Computed values

formula; space group; functional; volume [Å³/atom]
monoclinic Cd₄Mg₂S₂TeSe₃; C2, No. 5; DFT-LDA; 21.3
orthorhombic Ni₂CoMoSi₅; Imm2, No. 44; DFT (PBEsol); 13.3
monoclinic In₂Cu₂Se₃S; C2, No. 5; DFT (PBEsol); 23.2
orthorhombic Cd₈SeTe₇; Pmm2, No. 25; r2SCAN meta-GGA; 34.4